{"formula": "AlScO3 perovskite", "case": "electrons in the conduction band", "xc": "HSE06+SOC", "peak τ-scaled power factor σS²/τ at 300 K [×10¹⁰ W/(m K² s)]": 15, "peak τ-scaled power factor σS²/τ at 600 K [×10¹⁰ W/(m K² s)]": 24, "peak τ-scaled power factor σS²/τ at 900 K [×10¹⁰ W/(m K² s)]": 27}